Calculated properties

[DFT (r2SCAN)] Hg4SSe2Te (I-42m), neutral Se-on-S antisite, 32-atom cell, from the pure elements: defect formation energy = 0.0 eV
[r²SCAN+rVV10+SOC] tetragonal intermetallic HfPt9Sn2 (P4/mmm), neutral Pt monovacancy (VPt) (site 3 of 4), vs. pure elements, 24 atoms/cell (remark: doubtful: it includes the strain energy of another functional's geometry): defect formation energy = 1.2 eV
[DFT-PBEsol] cubic scandium aluminum oxide Sc3AlO (Pm-3m), neutral Al antisite on the Sc site (AlSc), vs. pure elements, 40 atoms/cell: defect formation energy = 1.9 eV
[DFT-PBEsol] Mg3La4Zn (P4/mmm), neutral Mg vacancy (8-fold site), 32-atom cell, from the pure elements: defect formation energy = 1.3 eV
[MS-B86bl] tetragonal strontium magnesium gold silicide Sr2MgAu4Si3 (P-4m2), neutral Mg monovacancy (VMg), vs. pure elements, 40 atoms/cell (remark: doubtful: it includes the strain energy of another functional's geometry): defect formation energy = 0.8 eV
[PET-OMAD-S+D3(BJ) (machine-learned potential)] triclinic Sb6S2Te7 (P-1), neutral Te monovacancy (VTe) (site 2 of 4), vs. pure elements, 30 atoms/cell: defect formation energy = 1.5 eV
[rVV10] trigonal niobium cobalt telluride NbCoTe2 (P3m1), neutral Nb monovacancy (VNb), vs. pure elements, 36 atoms/cell: defect formation energy = 2.5 eV
[DFT-PBEsol] tetragonal intermetallic MoCoPt14 (P4/mmm), neutral Pt monovacancy (VPt) (site 4 of 5), vs. pure elements, 32 atoms/cell (remark: doubtful): defect formation energy = 1.4 eV
[DFT-PBEsol] Fe7Co (R-3m), neutral Fe vacancy (site 4 of 4), 32-atom cell, Co-rich: defect formation energy = 2.5 eV
[r²SCAN+SOC] cubic intermetallic TiTaWMo (F-43m), neutral Mo antisite on the W site (MoW), vs. pure elements, 32 atoms/cell: defect formation energy = -0.3 eV
[PET-OMat-S (machine-learned potential)] hexagonal yttrium indium telluride Y10In3Te3 (P-62m), neutral Te antisite on the Y site (TeY) (next to 3 In, 2 Te and 10 Y), vs. pure elements, 32 atoms/cell: defect formation energy = 0.4 eV
[hybrid DFT (HSE06)] Ta2MoCo9 (P-3m1), neutral Ta vacancy, 36-atom cell, from the pure elements (remark: doubtful: it includes the strain energy of another functional's geometry): defect formation energy = 4.2 eV
[OFR2] monoclinic Sc6GeSe2S3 (C2/m), neutral Se monovacancy (VSe), vs. pure elements, 36 atoms/cell (remark: doubtful: it includes the strain energy of another functional's geometry): defect formation energy = 3.9 eV
[DFT (r2SCAN)] orthorhombic iron cobalt nickel boride Fe3Co4NiB4 (Cmm2), neutral Ni antisite on the Co site (NiCo) (next to 4 B, 3 Co, 5 Fe and 3 Ni), vs. pure elements, 36 atoms/cell: defect formation energy = 0.1 eV
[DFT-PBEsol] tetragonal intermetallic SrCo2Ga2 (I4/mmm), neutral Co monovacancy (VCo), vs. pure elements, 25 atoms/cell: defect formation energy = 0.4 eV
[SOGGA] tetragonal Ga3As2Sb (P-4m2), neutral Sb antisite on the As site (SbAs) (site 3 of 3), vs. pure elements, 24 atoms/cell: defect formation energy = 0.5 eV
[TM] trigonal Hf3Se4Te2 (P3m1), neutral Se monovacancy (VSe) (site 3 of 4), vs. pure elements, 36 atoms/cell (remark: doubtful: it includes the strain energy of another functional's geometry): defect formation energy = 4.2 eV
[WC] Sc4Sb3Te (Cmmm), neutral Sb vacancy (site 1 of 2), 32-atom cell, from the pure elements (remark: doubtful: it includes the strain energy of another functional's geometry): defect formation energy = 3.5 eV
[hybrid DFT (HSE06)] tetragonal strontium iridium cobalt silicide Sr2IrCoSi2 (P-4m2), neutral Ar at an interstitial site (Ar_{i}), vs. pure elements, 24 atoms/cell (remark: doubtful: it includes the strain energy of another functional's geometry): defect formation energy = 1.9 eV
[DFT (LDA)] ScPt2Zn (P4/mmm), neutral Zn-on-Pt antisite, 32-atom cell, from the pure elements (remark: doubtful: it includes the strain energy of another functional's geometry): defect formation energy = 1.5 eV
[vdW-DF2] trigonal hafnium tin sulfide HfSnS4 (P-3m1), neutral Hf monovacancy (VHf), vs. pure elements, 36 atoms/cell (remark: doubtful: it includes the strain energy of another functional's geometry): defect formation energy = 7.3 eV
[rMS-RPBEl] trigonal NbMo3S2Se6 (P3m1), neutral Mo self-interstitial (Mo_{i}), vs. pure elements, 36 atoms/cell (remark: doubtful: it includes the strain energy of another functional's geometry): defect formation energy = 1.6 eV
[PET-OMat-S (machine-learned potential)] tetragonal lanthanum iridium boride LaIr4B4 (P4_2/n), neutral H at an interstitial site (H_{i}), vs. pure elements, 36 atoms/cell: defect formation energy = 0.8 eV
[DFT (LDA)] Ba2Ag2AsSb (P-6m2), neutral As vacancy, 24-atom cell, from the pure elements: defect formation energy = 3.1 eV